{"formula": "Sc3AlN4", "sg": "Pmmm", "xc": "r²SCAN", "remark": "without LO-TO splitting", "highest Γ-point phonon frequency [cm⁻¹]": 699}
{"formula": "BiAl3O6", "sg": "R3", "xc": "SevenNet-0 (machine-learned potential)", "remark": "without LO-TO splitting", "highest Γ-point phonon frequency [cm⁻¹]": 730}